Computed values

tetragonal BaCr2H4O [No. 107] | PBE, unrelaxed | average altermagnetic spin splitting (PBE) 0.296 eV | max. AM spin splitting (DFT-PBE) 1.30 eV | current spin polarization P along the most favorable direction (DFT-PBE) 65 % | max. site magmom (PBE) 2.25 μ_B
MnO2 [I4/m] | PBE, unrelaxed | average altermagnetic spin splitting (PBE) 0.072 eV | max. AM spin splitting (DFT-PBE) 0.59 eV | max. site magmom (PBE) 2.31 μ_B
MnFeO2(OH)2 [Fdd2] | PBE, unrelaxed | average altermagnetic spin splitting (PBE) 0.103 eV | max. AM spin splitting (DFT-PBE) 0.42 eV | max. site magmom (PBE) 3.51 μ_B
LiRuO2F2 [I41md] | PBE, unrelaxed | average altermagnetic spin splitting (PBE) 0.093 eV | max. AM spin splitting (DFT-PBE) 0.38 eV | current spin polarization P along the most favorable direction (DFT-PBE) 72 % | max. site magmom (PBE) 0.39 μ_B
monoclinic Mn2VO5 [No. 15] | PBE, unrelaxed | average altermagnetic spin splitting (PBE) 0.053 eV | max. AM spin splitting (DFT-PBE) 0.22 eV | max. site magmom (PBE) 3.88 μ_B
Co2O(PO4) [C2/c] | PBE, unrelaxed | average altermagnetic spin splitting (PBE) 0.053 eV | max. AM spin splitting (DFT-PBE) 0.30 eV | current spin polarization P along the most favorable direction (DFT-PBE) 55 % | max. site magmom (PBE) 2.52 μ_B
orthorhombic lithium iron(III) oxide [No. 58] | PBE, unrelaxed | average altermagnetic spin splitting (PBE) 0.182 eV | max. AM spin splitting (DFT-PBE) 0.82 eV | current spin polarization P along the most favorable direction (DFT-PBE) 43 % | max. site magmom (PBE) 3.44 μ_B